Computed values

Task: estimate the r2SCAN+SOC result for Sc2CuIn [P4/mmm].
Answer: volume 20 Å³ per atom

Q: What does DFT-LDA give for SnGe4Si7 [P3m1]?
A: The volume is 21 Å³ per atom.